First-principles data

Calculations on Ga4AsSb3 [Pmm2] with DFT (PBEsol) yield a formation energy from the elements of -0.2 eV atom⁻¹.

With SCAN0, we obtain for Cs2TlCl3 [Immm] (-1.5% (001) biaxial strain) a theoretical band gap of 6.0 eV.